r2SCAN+rVV10 predicts that ScNbO4 (010) with a cubic C (100) overlayer has a work of interfacial separation of 2.30 J/m2, a minimum interfacial distance of 1.43 Å and an interface dipole of 1.99 eV.
r2SCAN+rVV10 with HSE06 band edges gives the Sn (100)/Si2N2O (110) interface an electron injection barrier of 4.08 eV.
r²SCAN predicts that a-ZrO2 with a crystalline OsRu overlayer (remark: a learned potential made the glass) has a work function of the metal surface exposed by separating the interface of 5.183 eV and a rigid work of separation of 1.502 J/m2.
r2SCAN+rVV10 with HSE06 band edges gives AgInSe2 (110)/DyCl3 (010) (remark: 4f levels left out) a valence-band edge of AgInSe2 above that of DyCl3 of 2.59 eV and a conduction-band edge of AgInSe2 above that of DyCl3 of -1.31 eV.
r²SCAN gives the Ge/Si0.25Ge0.75(001) heterojunction with an interfacial Ge or Si atom replaced by As (1.59×10¹⁴ cm⁻²) (remark: the alloy is an ordered stand-in) an energy at the Ge site in bulk Si0.25Ge0.75 relative to the main interface site of 0.00 eV, an energy at the Si site in bulk Si0.25Ge0.75 relative to the main interface site of 0.07 eV, a ΔE (replacing Si in Si0.25Ge0.75 atomic layer 6, with respect to the main interface site) of 0.07 eV, an energy difference (Ge site in the 3rd atomic plane of Si0.25Ge0.75 minus main interface site) of 0.00 eV, a ΔE (substituting for Ge in Si0.25Ge0.75 atomic layer 2, relative to the main interface site) of 0.00 eV and a relative energy when substituting for Ge in the first Si0.25Ge0.75 atomic layer (main interface site = 0) of 0.03 eV.
r2SCAN+rVV10 with HSE06 band edges gives GaSe (0001) (P6_3/mmc)/HfS2 (0001) a valence-band edge of GaSe above that of HfS2 of 1.42 eV and a conduction-band edge of GaSe above that of HfS2 of 1.37 eV.
r2SCAN+rVV10 gives the Pt (111)/MoO2 (−101) interface (remark: this method failed its lab check) a work of separation (WoS) of 1.37 J/m2, a work of adhesion (capped at twice the metal surface energy) of 1.37 J/m2 and a contact angle of 110 deg.
r2SCAN+rVV10 gives TeO2 (100) with a Ta2N (0001) overlayer a minimum interfacial distance of 1.98 Å and an interface dipole of 1.29 eV.